Computed values

Q: What does LDA give for a two-dimensional structure of GeS$_2$ (germanium disulfide)?
A: The ionization potential (IP) is 5.70 eV.

Q: What does PBEsol+D3(BJ) give for orthorhombic magnesium germanium nitride(100) (film thickness 13.7 Å)?
A: The ionization potential (IP) is 4.89 eV.

Task: estimate the PBE result for CaPbF$_4$(010) (space group P2$_1$/m) (film thickness 7.5 Å).
Answer: ionization potential (IP) 6.58 eV

Task: estimate the r2SCAN+D4 result for a sheet of CdCl2 (space group R-3m) (1 layer).
Answer: ionization potential (IP) 8.36 eV

Task: estimate the PBEsol result for SnGe$_2$Se$_3$(010) (space group Cm) (film thickness 8.0 Å).
Answer: ionization potential (IP) 4.79 eV

Task: estimate the revPBE result for WSnS$_2$Te$_2$(110) (space group Imm2) (film thickness 10.7 Å).
Answer: ionization potential (IP) 4.69 eV

Task: estimate the PBEsol result for Li$_4$PH(001) (space group I4$_1$/a) (film thickness 9.0 Å).
Answer: ionization potential (IP) 3.40 eV

Q: What does WC give for the (10$\bar{1}$0) surface plane of LiIO$_3$ (lithium iodate) (space group P6$_3$) (film thickness 9.4 Å)?
A: The ionization potential (IP) is 6.48 eV.